First-principles data

At the r2SCAN level, Mn4NaO8 [C2/m] (element: Na) shows an average Na binding energy of 3.40 eV atom⁻¹, an average voltage for complete sodium deintercalation of 3.40 V, a volume expansion on Na insertion, relative to the empty host of 4.6 %, an E_hull of the fully Na-depleted phase (that phase excluded from the hull) of 133 meV atom⁻¹ and an average voltage for full Na extraction of 3.40 V. According to r2SCAN, CsFe2O4Rb [I-4] has a calculated density of 4.64 g/cm3 and an E_coh of 4.55 eV atom⁻¹. According to HSE06, AgBS3Tl2 [R3] has a theoretical band gap Eg of 2.69 eV. According to r2SCAN+rVV10, CaO5V2 [Cmcm] has a calculated density of 3.24 g/cm3, a formation energy with respect to competing phases of 85 meV atom⁻¹ and an E_coh of 6.16 eV atom⁻¹. At the r2SCAN+rVV10 level, Ag2BaSe4Si [I222] shows an E_form of -0.92 eV atom⁻¹. At the r2SCAN level, AuNbO6Sr2 [P21/c] shows an atomic volume of 13.6 Å³/atom. At the HSE06 level, AgPSe3 [C2/m] shows a theoretical direct gap Eg^dir of 1.73 eV. At the PBE level, InPt2 [P63/mmc] shows a magnetic moment per atom of 0.00 Bohr magnetons per atom. According to PBE, Fe7Ta6 [R-3m] has a maximum local magnetic moment of 1.46 μB, a μ_0M_s of 0.56 T, a magnitude of the spin polarization at the Fermi level of 18 % and an energy gain of the FM state over the most stable alternative spin configuration of 8 meV per magnetic atom. At the r2SCAN+U level, NaO6Si2V [Pbcn] shows an E_form of -2.86 eV atom⁻¹. According to r2SCAN+rVV10, Ag3NbSSe3 [R3m] has a smaller of the donor d-orbital contribution to the VBM and the acceptor d-orbital contribution to the CBM of 25 %. At the r2SCAN with independent particles and HSE06's gap, at 589 nm level, double perovskite O6Sr2WZn [P21/c] (gap: HSE06, wavelength: 589, thickness: 500) shows a sub-direct-gap refractive index n(589 nm) of 2.14 and a birefringence at 589 nm (if below the direct band gap) of 0.008.